DFT results

PBEsol run on ZnInPS (R3m) finished: frequency of the lowest Γ-point optical mode (negative values denote imaginary frequencies) = 58.05 1/cm